First-principles data

r²SCAN+rVV10 run on short-circuited RuO2(100)/Pca2_1-Hf0.5Zr0.5O2(001)/RuO2(100) heterostructure with each electrode terminated by its O plane, 8 cation planes thick, ordered alloy, rutile RuO2 strained to fit the film, abrupt single-domain model, polarization counted from cubic fluorite, at the interface that the polarization points away from (remark: not checked against measurements; the film became distorted at an interface; the film reconstructed here) finished: area-normalised count of contacts from film zirconium to electrode oxygen = 5.0 per nm², length of the shortest contact between zirconium in the film and oxygen in the electrode = 2.12 Å, average Zr(film)–O(electrode) contact distance = 2.33 Å, area-normalised count of contacts from film zirconium to electrode ruthenium = 7.6 per nm², length of the shortest contact between zirconium in the film and ruthenium in the electrode = 2.93 Å, average Zr(film)–Ru(electrode) contact distance = 3.36 Å
r²SCAN+rVV10 run on tetragonal (P4mm) PbZr0.5Ti0.5O3(001) sandwiched between SrO-terminated SrIrO3(001) electrodes under short-circuit conditions, 17 cation planes thick, ending in (Zr,Ti)O2, ordered alloy, cubic perovskite SrIrO3 strained to fit the film, abrupt single-domain model, at the interface that the polarization points away from (remark: not checked against measurements) finished: area-normalised count of contacts from film zirconium to electrode oxygen = 3.1 per nm², length of the shortest contact between zirconium in the film and oxygen in the electrode = 2.20 Å, average Zr(film)–O(electrode) contact distance = 2.20 Å, area-normalised count of contacts from film titanium to electrode oxygen = 3.1 per nm², length of the shortest contact between titanium in the film and oxygen in the electrode = 2.32 Å, average Ti(film)–O(electrode) contact distance = 2.32 Å
r²SCAN+rVV10 run on a shorted capacitor of tetragonal (P4mm) BaTiO3 (001) between SrO-ended SrRuO3(001) electrodes, 17 cation planes thick, ending in TiO2, cubic perovskite SrRuO3 strained to fit the film, abrupt single-domain model, with Zr in place of all the outermost cations at its top interface, polarized toward the top interface, at the interface that the polarization points toward (remark: not checked against measurements) finished: area-normalised count of contacts from film zirconium to electrode oxygen = 6.4 per nm², length of the shortest contact between zirconium in the film and oxygen in the electrode = 2.02 Å, average Zr(film)–O(electrode) contact distance = 2.02 Å, area-normalised count of contacts from film oxygen to electrode strontium = 25.4 per nm², length of the shortest contact between oxygen in the film and strontium in the electrode = 3.13 Å, average O(film)–Sr(electrode) contact distance = 3.13 Å